First-principles data

bismuth bromide (BiBr3) (C2/m) / LDA / shear modulus (Hill average) 6.21 GPa / Young's modulus (Hill average) 16.36 GPa